First-principles data

Q: What does DD-PBE0 on HSE06 geometries give for a Cr_Si center in silicon-I (charge -1, spin 3/2, about C3v symmetry, nucleus: Si with 4 Si at 2.34 to 2.36 Å, 5.86 Å from the atom with the most spin, mean of 3 alike) (remark: the isotropic part lacks core polarization)?
A: The isotropic part of the ²⁹Si hyperfine tensor is -4.37 MHz and the anisotropic HF interaction constant b for ²⁹Si (defined by A∥ = a + 2b) is -0.34 MHz.